crystal, system, functional, remark, result
(101) face of alpha-cristobalite SiO₂ carrying 4.9 hydroxyls per square nanometre as single silanols, "C atom (in CH2In; bonded to 2 H and In) of the adsorbed product of the step O-InMe2* → O-In(CH2)* + CH4 (earlier: InMe3 binds at O-H and loses Me as CH4), surface coverage 0.61 nm⁻²", PBEsol ΔSCF on r²SCAN+rVV10 geometries, not checked against measurements; the product may have lower forms, ΔE_B(C 1s) relative to gas-phase TMIn (C bound to 3 H and In) -0.86 eV
"HfO₂(-111) (monoclinic, clean surface)", "C atom (bonded to 2 C and F; one of 2 alike) of intact adsorbed hexafluorobutadiene, surface coverage 0.76 nm⁻²", r²SCAN ΔSCF on r²SCAN+rVV10 geometries, "not checked against measurements; at best metastable, as a reacted form is lower", C 1s core-level shift (CLS) vs. C bonded to 2 C and F in gas-phase C₄F₆ -1.87 eV; initial-state part of the C 1s shift (relative to C bonded to 2 C and F in gaseous C4F6) -0.29 eV; final-state (screening) part of the C 1s shift (relative to C bonded to 2 C and F in gaseous C4F6) -1.58 eV